Simulation summary

Zr4Sc5N10(010) surface (space group C2/m, #12) was studied in DFT (r2SCAN), where its surface energy per unit area equals 1.31 J/m2.
Sc4PdO8(130) surface (space group Cmmm, #65) was studied in r²SCAN+U+rVV10 (remark: perhaps lowered by a distortion), where its surface energy per unit area equals 0.38 J/m2.
Pt7Ge(331) surface (space group Fm-3m, #225) was studied in DFT (r2SCAN), where its surface energy per unit area equals 1.58 J/m2.
La6As5Te(10-1) surface (space group C2/m, #12) was studied in DFT (PBEsol), where its surface energy per unit area equals 0.63 J/m2.
Within DFT (r2SCAN), Al15Ag16AsTe8Se24(1-10) surface (space group P1, #1) is found to have a surface energy per unit area of 0.37 J/m2.
Within r²SCAN+U, PdNi15Si8O32(20-1) surface (space group C2/m, #12) is found to have a surface energy per unit area of 1.91 J/m2.
Sc5Te4Se(101) surface (space group C2/m, #12) was studied in DFT (r2SCAN), where its surface energy per unit area equals 0.47 J/m2.
In5Pd2Sr(110) surface (space group Immm, #71) was studied in DFT (r2SCAN), where its surface energy per unit area equals 0.80 J/m2.
In3Se2S2(10-1) surface (space group C2/m, #12) was studied in DFT (r2SCAN), where its surface energy per unit area equals 0.26 J/m2.
The (110) facet of MgPo (magnesium polonide) (space group F-43m, #216) was studied in r²SCAN+rVV10, where its surface energy per unit area equals 0.39 J/m2.
Within DFT (r2SCAN), TaNiO4(310) surface (space group I41md, #109) (remark: may be polar) is found to have a surface energy per unit area of 1.12 J/m2.
Within DFT (r2SCAN), Al15Ca2Ba2(0001) surface (space group R-3m, #166) (another termination) is found to have a surface energy per unit area of 0.55 J/m2.